Relaxed structures from a DFT study of F at the coincidence interface of Ir(111) with N-terminated WC-type TaN(0001)

They can include metastable forms and reference structures, such as a clean host or a free molecule. Learned potentials proposed many of the starting structures, and made any amorphous part.

A slab (FIr93N52Ta39), relaxed in r2SCAN with the first 42 atoms held:
185
Lattice="10.8748 0 0 -5.4374 9.4178 0 0 0 33.91" pbc="T T F"
Ta 2.518 2.429 13.333
Ta 5.437 3.144 13.303
Ta 8.373 3.817 13.319
Ta 0.431 4.548 13.342
Ta 3.359 5.335 13.327
Ta 6.307 6.026 13.291
Ta -1.634 6.714 13.327
Ta -3.7 8.926 13.334
Ta 4.614 0.254 13.359
Ta 7.546 0.942 13.377
Ta -0.363 1.655 13.379
Ta 1.271 7.481 13.382
Ta 4.24 8.224 13.37
N 5.052 4.891 14.431
N -2.933 5.482 14.431
N 1.413 1.151 14.546
N 4.171 2.059 14.496
N 7.041 2.669 14.458
N -0.926 3.288 14.507
N 2.119 4.188 14.505
N -0.013 6.172 14.508
N 3.01 7.044 14.493
N 6.004 7.678 14.458
N -2.02 8.349 14.47
N 9.274 0.473 14.604
N 0.789 9.212 14.569
Ir 5.238 0.463 16.293
Ir -0.283 5.341 16.341
Ir 3.671 7.456 16.347
Ir 2.227 0.54 16.417
Ir 7.886 0.484 16.431
Ir 10.448 0.524 16.398
Ir 3.841 2.701 16.404
Ir 6.597 2.845 16.402
Ir -1.568 2.986 16.433
Ir 2.414 5.045 16.368
Ir 5.122 5.132 16.416
Ir -3.023 5.276 16.419
Ir 6.372 7.576 16.43
Ir -1.763 7.695 16.357
Ir 1.035 7.58 16.478
Ir 1.052 2.857 16.555
F 6.297 6.039 3.805
Ta 6.294 6.022 5.665
N 5.019 4.784 6.369
N -2.875 5.535 6.379
N 5.858 7.734 6.393
N 4.232 1.904 6.545
N 7.09 2.705 6.516
N 3.028 6.99 6.523
N -2.109 8.369 6.515
N 9.195 0.448 6.565
N 1.298 1.124 6.562
N -0.885 3.38 6.562
N 2.163 4.135 6.553
N 0.014 6.294 6.554
N 0.857 9.159 6.569
Ta 4.567 0.189 7.486
Ta 7.544 1.014 7.499
Ta 2.481 2.392 7.547
Ta 5.398 3.154 7.525
Ta 8.378 3.903 7.542
Ta 0.478 4.534 7.548
Ta 3.421 5.281 7.538
Ta -1.649 6.68 7.534
Ta 1.336 7.442 7.5
Ta -3.793 8.88 7.548
Ta -0.375 1.719 7.559
Ta 4.26 8.236 7.557
N 9.229 0.491 9.125
N 1.272 1.228 9.134
N 4.184 1.907 9.103
N 7.14 2.624 9.084
N -0.779 3.347 9.132
N 2.084 4.076 9.125
N 4.931 4.715 9.087
N -2.755 5.498 9.093
N 0.05 6.258 9.112
N 2.941 7.004 9.093
N 5.842 7.863 9.107
N -2.057 8.448 9.082
N 0.867 9.162 9.12
Ta 6.298 6.026 10.312
Ta 5.446 3.122 10.448
Ta 4.63 0.228 10.47
Ta 7.552 0.948 10.484
Ta -0.393 1.681 10.505
Ta 2.527 2.4 10.486
Ta 8.404 3.845 10.459
Ta 0.448 4.573 10.488
Ta 3.362 5.295 10.459
Ta -1.634 6.74 10.457
Ta 1.281 7.48 10.484
Ta 4.212 8.215 10.479
Ta -3.743 8.935 10.467
N 5.045 4.834 11.814
N -2.911 5.54 11.818
N 5.891 7.71 11.839
N 9.232 0.463 11.918
N 1.286 1.192 11.888
N 4.207 1.924 11.872
N 7.13 2.622 11.867
N -0.817 3.356 11.885
N 2.107 4.104 11.875
N 0.029 6.27 11.89
N 2.94 7.005 11.89
N -2.049 8.447 11.87
N 0.861 9.167 11.911
Ir 2.423 2.053 18.638
Ir 5.158 2.051 18.586
Ir 7.868 2.093 18.606
Ir 1.048 4.441 18.623
Ir 3.785 4.391 18.592
Ir 6.496 4.429 18.582
Ir -1.669 4.474 18.61
Ir 2.401 6.743 18.591
Ir -3.051 6.804 18.592
Ir -0.337 6.805 18.605
Ir 5.1 6.753 18.592
Ir -4.438 9.127 18.623
Ir -1.694 9.149 18.572
Ir 1.055 9.142 18.603
Ir 3.758 9.119 18.612
Ir -0.322 2.085 18.655
Ir 1.049 1.29 20.845
Ir 3.771 1.276 20.811
Ir 6.481 1.279 20.815
Ir 9.195 1.284 20.831
Ir 2.413 3.634 20.813
Ir 5.131 3.634 20.814
Ir 7.842 3.642 20.815
Ir -0.311 3.659 20.834
Ir -1.679 6.006 20.829
Ir 1.049 5.994 20.83
Ir 3.76 5.986 20.813
Ir 6.479 5.994 20.813
Ir -3.032 8.349 20.826
Ir 2.397 8.345 20.81
Ir 5.106 8.343 20.826
Ir -0.314 8.352 20.833
Ir 5.132 0.494 23.044
Ir 7.843 0.493 23.044
Ir 3.769 2.858 23.043
Ir 6.483 2.857 23.043
Ir 2.395 5.215 23.045
Ir 5.123 5.202 23.041
Ir 7.843 5.214 23.044
Ir 3.763 7.557 23.035
Ir 6.486 7.558 23.05
Ir 2.415 0.51 23.057
Ir 10.56 0.494 23.068
Ir 1.055 2.858 23.062
Ir 9.198 2.854 23.054
Ir -0.313 5.206 23.06
Ir -1.68 7.576 23.063
Ir 1.041 7.565 23.068
Ir -0.299 2.071 25.234
Ir 7.819 2.06 25.238
Ir -1.66 4.433 25.235
Ir -3.015 6.789 25.241
Ir 5.106 6.76 25.236
Ir -4.38 9.144 25.234
Ir 3.76 9.126 25.225
Ir 2.425 2.08 25.254
Ir 5.125 2.073 25.273
Ir 3.768 4.423 25.27
Ir 6.451 4.405 25.276
Ir 1.04 4.469 25.287
Ir -0.313 6.782 25.293
Ir 2.351 6.775 25.285
Ir -1.636 9.112 25.291
Ir 1.014 9.09 25.296
Ir 1.077 1.304 27.417
Ir 3.801 1.29 27.379
Ir 6.444 1.276 27.384
Ir 9.209 1.297 27.416
Ir -0.346 3.605 27.393
Ir 7.857 3.604 27.386
Ir 2.427 3.672 27.376
Ir -1.804 5.919 27.382
Ir 3.738 5.959 27.381
Ir 6.459 6.025 27.386
Ir -3.081 8.337 27.395
Ir 5.135 8.346 27.414
Ir 2.52 8.413 27.384
